Calculated properties

B2GP-PLYP-D3(BJ)//ωB97X-D3(BJ) gives F⁺ fragment ion production via e⁻ + IrF3 → IrF2 + F⁺ + 2e⁻ in the gas phase (remark: not checked against measurements) an Eth (thermochemical, 0 K) of 20.41 eV.

r2SCAN-D4//ωB97X-D3(BJ) gives the gas-phase dissociative ionization e⁻ + SeHBr → SeBr + H⁺ + 2 e⁻ (remark: not checked against measurements) an Eth (thermochemical, 0 K) of 16.51 eV.

r2SCAN-D4//ωB97X-D3(BJ) gives the gas-phase ion-pair formation e⁻ + GeH(OMe)3 → Ge(OMe)3⁺ + H⁻ + e⁻ (remark: not checked against measurements) an Eth (thermochemical, 0 K) of 9.78 eV.

PBE0-D3(BJ)//ωB97X-D3(BJ) gives the electron-impact fragmentation of ZrCl(NH2)3 gas into the positive ion ZrCl(NH2)2⁺ and the negative ion NH2⁻ (remark: not checked against measurements) an Eth (thermochemical, 0 K) of 10.00 eV.

ωB97M-V//ωB97X-D3(BJ) gives the gas-phase ion-pair formation e⁻ + MoMeF4 → MoF4⁻ + CH3⁺ + e⁻ (remark: not checked against measurements) an Eth (thermochemical, 0 K) of 9.11 eV.

CCSD(T)//ωB97X-D3(BJ) gives the gas-phase DEA reaction InCl(NH3) + e⁻ → In(NH3) + Cl⁻ (remark: not checked against measurements) an Eth (thermochemical, 0 K) of 1.01 eV.

PBE0-D3(BJ)//ωB97X-D3(BJ) predicts that ion-pair production in the gas phase (e + SOCl → SCl⁺ + O⁻ + e) (remark: not checked against measurements) has an Eth (thermochemical, 0 K) of 12.96 eV.

r2SCAN-D4//ωB97X-D3(BJ) gives the gas-phase dissociative ionization e⁻ + MgEt2 → MgEt + C2H5⁺ + 2 e⁻ (remark: not checked against measurements) an Eth (thermochemical, 0 K) of 10.31 eV.

PBE0-D3(BJ)//ωB97X-D3(BJ) gives the gas-phase dissociative ionization e⁻ + TiEtCl → TiEt⁺ (rearranged) + Cl + 2 e⁻ (remark: not checked against measurements) an Eth (thermochemical, 0 K) of 10.97 eV.

PBE0-D3(BJ)//ωB97X-D3(BJ) gives the gas-phase EI fragmentation MoO2(NH2)2 + e⁻ → [MoO(NH2)2]⁺ + O + 2e⁻ (remark: not checked against measurements) an Eth (thermochemical, 0 K) of 13.54 eV.

r2SCAN-D4//ωB97X-D3(BJ) gives the gas-phase ion-pair formation e⁻ + TaCl4(O2CH) → TaCl3(O2CH)⁺ + Cl⁻ + e⁻ (remark: not checked against measurements) an Eth (thermochemical, 0 K) of 7.33 eV.

r2SCAN-D4//ωB97X-D3(BJ) gives the gas-phase dissociative electron attachment e⁻ + HfCl4(PMe3) → HfCl3(PMe3)⁻ + Cl (remark: not checked against measurements; a ground state's spin is unsure) an Eth (thermochemical, 0 K) of 4.51 eV.

CCSD(T)//ωB97X-D3(BJ) predicts that the gas-phase dissociative ionization e⁻ + B(OiPr) → B⁺ + OiPr + 2 e⁻ (remark: not checked against measurements) has an Eth (thermochemical, 0 K) of 14.52 eV.

CCSD(T)//ωB97X-D3(BJ) gives the gas-phase dissociative electron attachment e⁻ + Ru(allyl)Br → Ru(allyl) + Br⁻ (remark: not checked against measurements) an Eth (thermochemical, 0 K) of 0.35 eV.

B2GP-PLYP-D3(BJ)//ωB97X-D3(BJ) gives the gas-phase EI fragmentation WClBr + e⁻ → [WCl]⁺ + Br + 2e⁻ (remark: not checked against measurements; a ground state's spin is unsure) an Eth (thermochemical, 0 K) of 11.85 eV.

B2GP-PLYP-D3(BJ)//ωB97X-D3(BJ) predicts that the gas-phase dissociative ionization e⁻ + Ta(NtBu)H2 → TaH2⁺ + NtBu + 2 e⁻ (remark: not checked against measurements) has an Eth (thermochemical, 0 K) of 14.06 eV.